Calculated properties

## boron nitride (BN) (space group F-43m, #216), Cu-for-B substitution, charge -1, spin 1/2, about Cs symmetry, nucleus: B with 4 N at 1.51 to 1.59 Å, 2.58 Å from the atom with the most spin, mean of 2 alike, the lower in isotropic coupling's size of 2 such
DD-PBE0 on HSE06 geometries results
isotropic component of the boron-11 hyperfine interaction: -2.90 MHz
b(¹¹B) (A∥ = a + 2b): 0.99 MHz
nuclear quadrupole coupling constant of ¹¹B: -0.59 MHz
net spin within the atom's Voronoi cell: 0.001 electrons

## sinoite (disilicon dinitride oxide), B-for-Si substitution complexed with an O antisite on the N site, charge -1, spin 1/2, about C1 symmetry, nucleus: B with 1 O at 1.44 Å, 2 N at 1.54 Å and 1 Si at 2.27 Å, part of the defect and with the most spin
r2SCAN on HSE06 geometries results
remark: this charge is never the stable one; in a test radical the isotropic part was over 25% off the all-electron value
isotropic component of the boron-11 hyperfine interaction: 157 MHz
b(¹¹B) (A∥ = a + 2b): 33.9 MHz

## 4H-SiC (space group P63mc), B on C's site next to P on C's site, 4H polytype, charge +1, spin 1/2, on the quasi-cubic site of C and the quasi-cubic site of C, about C1 symmetry, nucleus: B with 4 Si at 1.93 to 2.01 Å, part of the defect and with the most spin
HSE06 results
remark: in a test radical the isotropic part was over 25% off the all-electron value
isotropic component of the boron-11 hyperfine interaction: 12.2 MHz
b(¹¹B) (A∥ = a + 2b): 23.2 MHz